Calculations on Sn3Ge3N8 in No. 6 (ε_biax = -3% in the (001) plane) with DFT (PBEsol) yield an energy difference ΔE with respect to the unstrained lattice of 17.54 meV/atom and an average in-plane stress (tensile positive) of -6.782 GPa.
With MACE-MPA-0 (machine-learned potential), we obtain for W5Ge3Si7 in No. 42 (ε_biax = +2.25% in the (001) plane) an energy difference ΔE with respect to the unstrained lattice of 23.63 meV/atom and an average in-plane stress (tensile positive) of 11.41 GPa.
With PET-OMAD-S (machine-learned potential), we obtain for Hf4ZrN5 (hafnium zirconium nitride) in No. 166 (ε_biax = +3% in the (010) plane) an energy difference ΔE with respect to the unstrained lattice of 29.37 meV/atom and an average in-plane stress (tensile positive) of 13.02 GPa.
With DFT (PBEsol), we obtain for YLiSi (yttrium lithium silicide) in No. 189 (-3.6% biaxial strain in (0001), no Poisson relaxation) an energy difference ΔE with respect to the unstrained lattice of 24.93 meV/atom and an average in-plane stress (tensile positive) of -5.986 GPa.
Calculations on Ta8CN7 in No. 6 (+3% uniaxial deformation along [100], cell otherwise fixed) with PET-MAD-S 1.6 (machine-learned potential) yield an energy difference ΔE with respect to the unstrained lattice of 22.26 meV/atom and a longitudinal stress in uniaxial tension (+) or compression (−) of 10.76 GPa.
With DFT (PBEsol), we obtain for KNbSe2 in P63/mmc (-3% biaxial strain in the (0001) plane, other dimensions held) an energy difference ΔE with respect to the unstrained lattice of 22.35 meV/atom and an average in-plane stress (tensile positive) of -5.420 GPa.
Calculations on thallium gallium telluride in No. 140 (-3% [001] uniaxial strain) with DFT (PBE) yield an energy difference ΔE with respect to the unstrained lattice of 4.831 meV/atom and a longitudinal stress in uniaxial tension (+) or compression (−) of -1.592 GPa.
With MACE-MPA-0 (machine-learned potential), we obtain for an ultrathin sheet of Ti2S3Se (uniaxial strain ε_xx = -2%, x ∥ shortest lattice vector) an energy difference ΔE with respect to the unstrained lattice of 2.716 meV/atom and a 2D uniaxial stress σ (positive in tension) of -1.284 N/m.
With MACE-MPA-0 (machine-learned potential), we obtain for Sc5InN6 (scandium indium nitride) in No. 10 (ε_biax = +2.4% in the (001) plane) an energy difference ΔE with respect to the unstrained lattice of 18.12 meV/atom and an average in-plane stress (tensile positive) of 9.938 GPa.
Calculations on rock-salt lead(II) selenide in No. 225 (ε_biax = -2% in the (111) plane) with DFT (PBE) yield an energy difference ΔE with respect to the unstrained lattice of 5.446 meV/atom and an average in-plane stress (tensile positive) of -1.461 GPa.
Calculations on Ru2Mo2CP3 in No. 156 (ε_biax = +2.25% in the (0001) plane) with PET-MAD-S 1.6 (machine-learned potential) yield an energy difference ΔE with respect to the unstrained lattice of 10.84 meV/atom and an average in-plane stress (tensile positive) of 5.492 GPa.
Calculations on ZnHgSeTe in No. 156 (ε_biax = +3% in the (11-20) plane) with DFT (PBEsol) yield an energy difference ΔE with respect to the unstrained lattice of 12.79 meV/atom and an average in-plane stress (tensile positive) of 2.461 GPa.
With DFT (PBE), we obtain for In4Te3S in No. 65 (+1.6% biaxial strain in (001), no Poisson relaxation) an energy difference ΔE with respect to the unstrained lattice of 2.772 meV/atom and an average in-plane stress (tensile positive) of 0.853 GPa.
Calculations on cubic spinel zinc indate (ε_biax = +0.5% in the (001) plane) with MACE-MPA-0 (machine-learned potential) yield an energy difference ΔE with respect to the unstrained lattice of 0.376 meV/atom and an average in-plane stress (tensile positive) of 0.907 GPa.
With PET-OMat-S (machine-learned potential), we obtain for Sr6Ru2ZnO12 (strontium ruthenium zinc oxide) in No. 12 (ε_biax = +0.75% in the (001) plane) an energy difference ΔE with respect to the unstrained lattice of 0.694 meV/atom and an average in-plane stress (tensile positive) of 1.047 GPa.
With Vashishta (force field), we obtain for silicon dioxide in No. 227 (+2.4% uniaxial deformation along [111], cell otherwise fixed) an energy difference ΔE with respect to the unstrained lattice of 2.503 meV/atom and a longitudinal stress in uniaxial tension (+) or compression (−) of 1.881 GPa.
Calculations on Al4P3As in No. 38 (ε_biax = +1% in the (001) plane) with GFN1-xTB (tight binding) yield an energy difference ΔE with respect to the unstrained lattice of 1.273 meV/atom and an average in-plane stress (tensile positive) of 0.933 GPa.
Calculations on TaNbO5 (tantalum niobium oxide) in No. 6 (+2.4% biaxial strain in (001), no Poisson relaxation) with DFT (PBEsol) yield an energy difference ΔE with respect to the unstrained lattice of 25.93 meV/atom and an average in-plane stress (tensile positive) of 11.99 GPa.
Calculations on TiSnO4 (titanium tin oxide) in No. 30 (-2.4% [010] uniaxial strain) with rigid-ion Morse (force field) yield an energy difference ΔE with respect to the unstrained lattice of 4.494 meV/atom and a longitudinal stress in uniaxial tension (+) or compression (−) of -5.275 GPa.
With PET-MAD-S 1.6 (machine-learned potential), we obtain for orthorhombic barium titanium oxide (-2.4% biaxial strain in (001), no Poisson relaxation) an energy difference ΔE with respect to the unstrained lattice of 17.58 meV/atom and an average in-plane stress (tensile positive) of -9.632 GPa.
Calculations on Sc2AlN3 (scandium aluminum nitride) in No. 164 (+2% [11-20] uniaxial strain) with rVV10 yield an energy difference ΔE with respect to the unstrained lattice of 4.260 meV/atom and a longitudinal stress in uniaxial tension (+) or compression (−) of 6.302 GPa.
With vdW-DF-cx, we obtain for graphite (C) in P63/mmc (+1.12% shear strain between [1-100] and [11-20]) an energy difference ΔE with respect to the unstrained lattice of 1.438 meV/atom and a shear component of the stress tensor of 4.818 GPa.
With MACE-MPA-0 (machine-learned potential), we obtain for LaAgSTe in P21/c (+1.6% biaxial strain in the (010) plane, other dimensions held) an energy difference ΔE with respect to the unstrained lattice of 4.647 meV/atom and an average in-plane stress (tensile positive) of 1.734 GPa.
With DFT (PBE), we obtain for orthorhombic ZnGeN2 in Pna21 (+1.2% biaxial strain in the (001) plane) an energy difference ΔE with respect to the unstrained lattice of 3.629 meV/atom and an average in-plane stress (tensile positive) of 4.205 GPa.